First-principles data

PBEsol on r2SCAN geometries predicts that Zn migration by the vacancy mechanism in Ti2AlN in P63/mmc (on Al's site, paired with a vacancy of Al) (remark: not checked against measurements) has a solute-vacancy binding energy (positive if they attract) of -0.05 eV.

r2SCAN on HSE06 geometries predicts that Ga_Ti-V_O in rutile TiO₂ in P4₂/mnm, #136 (charge +2, spin 1/2, about C1 symmetry, nucleus: O with 2 Ti at 1.91 to 2.00 Å and 1 Ga at 1.96 Å, 2.67 Å from the atom with the most spin) has a quadrupole coupling eQVzz/h of ¹⁷O of -3.02 MHz and a net spin on the atom (in its Voronoi cell) of 0.030 electrons.

rev-vdW-DF2 gives Zn(C₂H₅)F_ads on platinum (111) a shortest bond from adsorbate Zn to surface Pt of 2.66 Å, a shortest bond from adsorbate F to surface Pt of 2.17 Å, a Zn-C bond length within the adsorbate of 1.98 Å, a longest C-H bond length within the adsorbate of 1.11 Å, a C-C bond length within the adsorbate of 1.52 Å and a Zn-F bond length within the adsorbate of 1.96 Å.

rev-vdW-DF2//r2SCAN+rVV10 gives the etch step (*O)2SiF(OH) + HCl(g) → (*O)2SiClF + H2O(g) (HCl replacing OH) on amorphous SiO₂ surface with an OH density of 4.1 nm⁻² (initial bond lengths at one Si site: Si–F 1.59 Å, Si–O 1.59, 1.61, 1.63 Å, cell area 1.45 nm²) (remark: r2SCAN+rVV10 missed its lab check on barriers; one patch of a glass that a learned potential made; one site of one small amorphous model; the reference surface relaxed to a lower form; the surface is metastable, as it has a lower form) an activation barrier (from the adsorbed state) of 0.93 eV.